First-principles data

3C-SiC in F-43m, Ni on Si's site, charge -1, 3 unpaired electrons, no free-carrier scattering, 1e20 defects/cm³ | PBEsol (partly with r2SCAN force constants) + T-matrix and Boltzmann transport (remark: the same calculation in r2SCAN missed its lab check on dopants that give free carriers; the defect's scattering is probably a little low; leaves out scattering by the defect's spin or reorientation; may not be converged in the phonon mesh; from a small supercell, whose images affect the defect strongly) | lattice thermal conductivity κ_L at 300 K for a boundary mean free path of 20 nm 29.1 W/(m K) | lattice thermal conductivity κ_L at 300 K for a boundary mean free path of 100 nm 63.3 W/(m K) | lattice thermal conductivity κ_L at 300 K for a boundary mean free path of 1000 nm 112 W/(m K)
gallium(III) nitride, Fe incorporated on the Ga sublattice, charge +1, 4 unpaired electrons, no free-carrier scattering, averaged over directions | HSE06 (partly with r2SCAN force constants) + T-matrix and Boltzmann transport (remark: the same calculation in r2SCAN missed its lab check on dopants that give free carriers; the defect's scattering is probably a little low; leaves out scattering by the defect's spin or reorientation; from a small supercell, whose images affect the defect strongly) | κ_ph (T = 300 K, n_def = 1 × 10¹⁷ cm⁻³) 238 W/(m K) | phonon heat conductivity for 1 × 10¹⁸ defects per cubic centimetre at 300 K 237 W/(m K) | lattice thermal conductivity at 300 K for a defect concentration of 1 × 10¹⁹ cm⁻³ 223 W/(m K) | phonon thermal conductivity at 300 K and a defect density of 1 × 10²⁰ cm⁻³ 153 W/(m K) | lattice thermal conductivity κ_L (300 K, 1e21 defects/cm³) 59.2 W/(m K)
beta-Ga2O3 in C2/m, Cu on Ga's site, octahedral Ga site, neutral, 2 unpaired electrons, averaged over directions | HSE06 (partly with r2SCAN force constants) + T-matrix and Boltzmann transport (remark: the same calculation in r2SCAN missed its lab check; leaves out scattering by the defect's spin or reorientation) | κ_ph (T = 300 K, n_def = 1 × 10¹⁷ cm⁻³) 16.2 W/(m K) | phonon heat conductivity for 1 × 10¹⁸ defects per cubic centimetre at 300 K 16.2 W/(m K) | lattice thermal conductivity at 300 K for a defect concentration of 1 × 10¹⁹ cm⁻³ 16.2 W/(m K) | phonon thermal conductivity at 300 K and a defect density of 1 × 10²⁰ cm⁻³ 15.9 W/(m K) | lattice thermal conductivity κ_L (300 K, 1e21 defects/cm³) 13.8 W/(m K)
alpha-aluminium oxide, averaged over directions | HSE06 (partly with r2SCAN force constants) + Boltzmann transport (3- and 4-phonon scattering) (remark: not checked against measurements) | lattice thermal conductivity κ_pure at 300 K (no phonon-isotope scattering) 37.4 W/(m K)